When the orthorhombic CaCd3O4 (101) surface [Imm2] is calculated with DFT (r2SCAN), the surface energy is 0.84 J/m2.